- Ti5Ni2Zn4 (space group Pbam): DFT-r2SCAN heat of formation -0.33 eV atom⁻¹